{"formula": "trigonal ordered Ba0.5Sr0.5Cr2O4", "sg": "P-31m", "xc": "PET-OMat-S (machine-learned potential)", "mean atomic volume [Å3/atom]": 15.7}